First-principles data

r²SCAN with independent particles and G0W0's gap predicts that LaSbO3 (space group I4mm) has a high-frequency dielectric constant ε∞ in the independent-particle approximation of 4.44. DFT-HSE06 gives NaSi3BO8 (space group P-1) a theoretical minimum direct energy gap of 7.28 eV. DFT-HSE06 predicts that monoclinic In2AlAsTe3 (space group Pm, #6) has an E_form of -0.45 eV atom⁻¹. DFT-r2SCAN predicts that orthorhombic Rh4As (space group Cmmm, #65) has a volume per atom of 14.9 Å3/atom.